First-principles data

Q: What does PET-OMAD-S (machine-learned potential) give for ordered Sc0.5Ga0.5N (Cm)?
A: The shear modulus (Hill average) is 57.63 GPa, the Young's modulus (Hill average) is 153.4 GPa, the highest zone-centre vibration of the computed cell is 684.6 cm⁻¹, the Poisson's ratio (Hill average) is 0.331, the longitudinal speed of sound in a polycrystal is 6.903 km/s and the transverse speed of sound in a polycrystal is 3.466 km/s.

Task: estimate the PET-OMAD-S (machine-learned potential) result for LiF (Fm-3m) (under an applied pressure of 10 GPa).
Answer: shear modulus (Hill average) 75.04 GPa, Young's modulus (Hill average) 184.2 GPa, elastic constant C11 213.0 GPa, elastic constant C12 62.53 GPa, elastic constant C44 74.90 GPa and Poisson's ratio (Hill average) 0.228
Experiment gives LiF (Fm-3m) at ambient pressure a Young's modulus of 113 GPa (polycrystal, 298 K), a C12 of 47.6 GPa (295 K) and a Poisson's ratio of 0.225. Experiment gives LiF (cubic, Fm-3m) at ambient pressure a shear modulus of 48 GPa (polycrystal, 293 K, isotropic average from single-crystal data). Experiment gives LiF (rock-salt, Fm-3m) at ambient pressure a C11 of 111 GPa (single crystal, 293 K) and a C44 of 63 GPa (single crystal, 293 K).